Within r2SCAN+rVV10 shifted to the HSE06 gap, CuZnMnSnSe4 [I-4] is found to have a refractive index extrapolated to infinite wavelength of 4.14, a high-frequency dielectric constant of 17.1, a real part of the complex refractive index at 589 nm of 2.86, a double refraction at long wavelengths of 1.493, a Δn(589 nm) of 0.627 and an absorption threshold for vertical transitions at α = 1 μm⁻¹ of 0.61 eV.
Within r2SCAN+rVV10 shifted to the HSE06 gap, Fr2KScCl6 [Fm-3m] is found to have a refractive index extrapolated to infinite wavelength of 1.69, a high-frequency dielectric constant of 2.85, a real part of the complex refractive index at 589 nm of 1.71, an Abbe number of 41, an absorption threshold for vertical transitions at α = 1 μm⁻¹ of 5.87 eV and a computed blueshift of the absorption onset from the bandgap of 0.18 eV.
Within r2SCAN+rVV10 shifted to the HSE06 gap, monoclinic ZrAg2Rb2Se2S2 [C2] is found to have a refractive index extrapolated to infinite wavelength of 2.25, a high-frequency dielectric constant of 5.06, a real part of the complex refractive index at 589 nm of 2.39, a double refraction at long wavelengths of 0.049, a Δn(589 nm) of 0.054 and an Abbe number of 11.
rhombohedral cesium hexafluorophosphate [R-3m] was studied in r2SCAN shifted to the HSE06 gap, where its refractive index extrapolated to infinite wavelength equals 1.38, its high-frequency dielectric constant equals 1.92, its real part of the complex refractive index at 589 nm equals 1.39, its double refraction at long wavelengths equals 0.000, its Δn(589 nm) equals 0.000 and its Abbe number equals 120.
triclinic Ce3CI5 [P-1] was studied in r2SCAN+U shifted to the HSE06 gap, where its refractive index extrapolated to infinite wavelength equals 2.62, its high-frequency dielectric constant equals 6.86, its real part of the complex refractive index at 589 nm equals 2.87, its double refraction at long wavelengths equals 0.143, its Δn(589 nm) equals 0.525 and its absorption threshold for vertical transitions at α = 1 μm⁻¹ equals 0.78 eV.
triclinic AuPbF4 [P-1] was studied in r2SCAN+rVV10 shifted to the HSE06 gap, where its refractive index extrapolated to infinite wavelength equals 2.05, its high-frequency dielectric constant equals 4.22, its real part of the complex refractive index at 589 nm equals 2.24, its double refraction at long wavelengths equals 0.578, its Δn(589 nm) equals 0.913 and its absorption threshold for vertical transitions at α = 1 μm⁻¹ equals 2.51 eV.
Within r2SCAN+rVV10 shifted to the HSE06 gap, monoclinic CuYKBr6 [C2] is found to have a refractive index extrapolated to infinite wavelength of 1.86, a high-frequency dielectric constant of 3.44, a real part of the complex refractive index at 589 nm of 1.98, a double refraction at long wavelengths of 0.163, a Δn(589 nm) of 0.276 and an absorption threshold for vertical transitions at α = 1 μm⁻¹ of 2.32 eV.
Within r2SCAN+rVV10 shifted to the HSE06 gap, trigonal Sn2KRbSb2 [P3m1] is found to have a refractive index extrapolated to infinite wavelength of 3.21, a high-frequency dielectric constant of 10.3, a real part of the complex refractive index at 589 nm of 4.19, a double refraction at long wavelengths of 0.448, a Δn(589 nm) of 1.369 and an absorption threshold for vertical transitions at α = 1 μm⁻¹ of 1.19 eV.
Within r2SCAN shifted to the HSE06 gap, BaLa7Mg5Nb3O24 [P1] is found to have a refractive index extrapolated to infinite wavelength of 2.09, a high-frequency dielectric constant of 4.35, a real part of the complex refractive index at 589 nm of 2.13, a double refraction at long wavelengths of 0.043, a Δn(589 nm) of 0.045 and an Abbe number of 33.
orthorhombic Pb6WO12B2 [Cmcm] was studied in r2SCAN+rVV10 shifted to the HSE06 gap, where its refractive index extrapolated to infinite wavelength equals 2.15, its high-frequency dielectric constant equals 4.64, its real part of the complex refractive index at 589 nm equals 2.23, its double refraction at long wavelengths equals 0.019, its Δn(589 nm) equals 0.021 and its Abbe number equals 20.
trigonal zinc metavanadate [P-31m] was studied in r2SCAN shifted to the HSE06 gap, where its refractive index extrapolated to infinite wavelength equals 2.78, its high-frequency dielectric constant equals 7.73, its real part of the complex refractive index at 589 nm equals 3.09, its double refraction at long wavelengths equals 0.289, its Δn(589 nm) equals 0.364 and its Abbe number equals 6.1.
cubic IrTlCs2Cl6 [Fm-3m] was studied in r2SCAN shifted to the HSE06 gap + SOC, where its refractive index extrapolated to infinite wavelength equals 1.98, its high-frequency dielectric constant equals 3.92, its real part of the complex refractive index at 589 nm equals 2.06, its Abbe number equals 15, its absorption threshold for vertical transitions at α = 1 μm⁻¹ equals 3.46 eV and its computed blueshift of the absorption onset from the bandgap equals 0.64 eV.
Ba3NpS6 [R-3c] was studied in r2SCAN+rVV10 shifted to the HSE06 gap, where its refractive index extrapolated to infinite wavelength equals 2.51, its high-frequency dielectric constant equals 6.31, its real part of the complex refractive index at 589 nm equals 2.81, its double refraction at long wavelengths equals 0.106, its Δn(589 nm) equals 0.301 and its absorption threshold for vertical transitions at α = 1 μm⁻¹ equals 1.60 eV.
monoclinic IrLa2SrO6 [P21/c] was studied in r2SCAN shifted to the HSE06 gap, where its refractive index extrapolated to infinite wavelength equals 2.22, its high-frequency dielectric constant equals 4.92, its real part of the complex refractive index at 589 nm equals 1.93, its double refraction at long wavelengths equals 0.195, its Δn(589 nm) equals 0.422 and its absorption threshold for vertical transitions at α = 1 μm⁻¹ equals 1.65 eV.
Within r2SCAN+rVV10 shifted to the HSE06 gap, Cs3Sb2Br3Cl6 [P-3m1] is found to have a refractive index extrapolated to infinite wavelength of 2.05, a high-frequency dielectric constant of 4.20, a real part of the complex refractive index at 589 nm of 2.22, a double refraction at long wavelengths of 0.023, a Δn(589 nm) of 0.008 and an Abbe number of 6.3.
cubic Sr4SeS3 [Pm-3m] was studied in r2SCAN+rVV10 shifted to the HSE06 gap, where its refractive index extrapolated to infinite wavelength equals 2.10, its high-frequency dielectric constant equals 4.41, its real part of the complex refractive index at 589 nm equals 2.19, its Abbe number equals 17, its absorption threshold for vertical transitions at α = 1 μm⁻¹ equals 3.83 eV and its computed blueshift of the absorption onset from the bandgap equals 0.49 eV.
Within r2SCAN+rVV10 shifted to the HSE06 gap, hexagonal Bi3Ca5H [P63/mcm] is found to have a refractive index extrapolated to infinite wavelength of 3.35, a high-frequency dielectric constant of 11.2, a real part of the complex refractive index at 589 nm of 4.25, a double refraction at long wavelengths of 0.135, a Δn(589 nm) of 0.056 and an absorption threshold for vertical transitions at α = 1 μm⁻¹ of 1.17 eV.
orthorhombic palladium iodate [Pbca] was studied in r2SCAN+rVV10 shifted to the HSE06 gap, where its refractive index extrapolated to infinite wavelength equals 2.20, its high-frequency dielectric constant equals 4.85, its real part of the complex refractive index at 589 nm equals 2.29, its double refraction at long wavelengths equals 0.113, its Δn(589 nm) equals 0.129 and its Abbe number equals 16.
Within r2SCAN+U shifted to the HSE06 gap, monoclinic WSnF6 [C2/c] is found to have a refractive index extrapolated to infinite wavelength of 1.72, a high-frequency dielectric constant of 2.96, a real part of the complex refractive index at 589 nm of 1.78, a double refraction at long wavelengths of 0.051, a Δn(589 nm) of 0.096 and an absorption threshold for vertical transitions at α = 1 μm⁻¹ of 3.69 eV.
Within r2SCAN shifted to the HSE06 gap, monoclinic TiCoKSe3 [P21/m] is found to have a refractive index extrapolated to infinite wavelength of 3.24, a high-frequency dielectric constant of 10.5, a real part of the complex refractive index at 589 nm of 3.14, a double refraction at long wavelengths of 1.078, a Δn(589 nm) of 0.667 and an absorption threshold for vertical transitions at α = 1 μm⁻¹ of 0.94 eV.
Within r2SCAN shifted to the HSE06 gap, Na3PtPu3S8 [R-3m] is found to have a refractive index extrapolated to infinite wavelength of 2.56, a high-frequency dielectric constant of 6.54, a real part of the complex refractive index at 589 nm of 3.27, a double refraction at long wavelengths of 0.510, a Δn(589 nm) of 1.283 and an absorption threshold for vertical transitions at α = 1 μm⁻¹ of 1.76 eV.
Within r2SCAN+rVV10 shifted to the HSE06 gap, monoclinic HgAgBrF2 [P21/m] is found to have a refractive index extrapolated to infinite wavelength of 2.04, a high-frequency dielectric constant of 4.18, a real part of the complex refractive index at 589 nm of 2.18, a double refraction at long wavelengths of 0.283, a Δn(589 nm) of 0.361 and an absorption threshold for vertical transitions at α = 1 μm⁻¹ of 2.02 eV.
Within r2SCAN+rVV10 shifted to the HSE06 gap, MnPtS4 [C2/m] is found to have a refractive index extrapolated to infinite wavelength of 3.74, a high-frequency dielectric constant of 14.0, a real part of the complex refractive index at 589 nm of 4.19, a double refraction at long wavelengths of 0.663, a Δn(589 nm) of 1.000 and an absorption threshold for vertical transitions at α = 1 μm⁻¹ of 1.18 eV.
monoclinic MgCa5Te6 [C2/m] was studied in r2SCAN+rVV10 shifted to the HSE06 gap, where its refractive index extrapolated to infinite wavelength equals 2.49, its high-frequency dielectric constant equals 6.20, its real part of the complex refractive index at 589 nm equals 2.69, its double refraction at long wavelengths equals 0.001, its Δn(589 nm) equals 0.003 and its absorption threshold for vertical transitions at α = 1 μm⁻¹ equals 3.04 eV.
Within r2SCAN+U+rVV10 shifted to the HSE06 gap, tetragonal WRb2I2Br4 [I4/mmm] is found to have a refractive index extrapolated to infinite wavelength of 2.09, a high-frequency dielectric constant of 4.37, a real part of the complex refractive index at 589 nm of 2.33, a double refraction at long wavelengths of 0.001, a Δn(589 nm) of 0.155 and an absorption threshold for vertical transitions at α = 1 μm⁻¹ of 2.19 eV.
Within r2SCAN shifted to the HSE06 gap, hexagonal PdBaO3 [P63/mmc] is found to have a refractive index extrapolated to infinite wavelength of 2.32, a high-frequency dielectric constant of 5.40, a real part of the complex refractive index at 589 nm of 2.44, a double refraction at long wavelengths of 0.262, a Δn(589 nm) of 0.294 and an Abbe number of 15.
Within r2SCAN+rVV10 shifted to the HSE06 gap, rhombohedral HgK4Sb2 [R-3m] is found to have a refractive index extrapolated to infinite wavelength of 2.43, a high-frequency dielectric constant of 5.90, a real part of the complex refractive index at 589 nm of 3.24, a double refraction at long wavelengths of 0.843, a Δn(589 nm) of 1.863 and an absorption threshold for vertical transitions at α = 1 μm⁻¹ of 2.00 eV.
Within r2SCAN+rVV10 shifted to the HSE06 gap, tetragonal U2LiRbSe5 [I4/mcm] is found to have a refractive index extrapolated to infinite wavelength of 2.95, a high-frequency dielectric constant of 8.68, a real part of the complex refractive index at 589 nm of 2.70, a double refraction at long wavelengths of 0.653, a Δn(589 nm) of 0.041 and an absorption threshold for vertical transitions at α = 1 μm⁻¹ of 1.14 eV.
Within r2SCAN+rVV10 shifted to the HSE06 gap, rhombohedral CaBaAsCl [R3m] is found to have a refractive index extrapolated to infinite wavelength of 2.36, a high-frequency dielectric constant of 5.57, a real part of the complex refractive index at 589 nm of 2.86, a double refraction at long wavelengths of 0.030, a Δn(589 nm) of 0.301 and an absorption threshold for vertical transitions at α = 1 μm⁻¹ of 2.08 eV.
Within r2SCAN+U shifted to the HSE06 gap, PrCoIrO6 [P312] is found to have a refractive index extrapolated to infinite wavelength of 2.60, a high-frequency dielectric constant of 6.75, a real part of the complex refractive index at 589 nm of 3.17, a double refraction at long wavelengths of 0.117, a Δn(589 nm) of 0.319 and an absorption threshold for vertical transitions at α = 1 μm⁻¹ of 1.92 eV.
Within r2SCAN+U shifted to the HSE06 gap, trigonal PaGeMoO6 [P-31c] is found to have a refractive index extrapolated to infinite wavelength of 2.18, a high-frequency dielectric constant of 4.74, a real part of the complex refractive index at 589 nm of 2.25, a double refraction at long wavelengths of 0.135, a Δn(589 nm) of 0.145 and an Abbe number of 22.
Within r2SCAN+U+rVV10 shifted to the HSE06 gap, monoclinic VAl2Br8 [C2/c] is found to have a refractive index extrapolated to infinite wavelength of 1.82, a high-frequency dielectric constant of 3.30, a real part of the complex refractive index at 589 nm of 1.85, a double refraction at long wavelengths of 0.034, a Δn(589 nm) of 0.038 and an Abbe number of 37.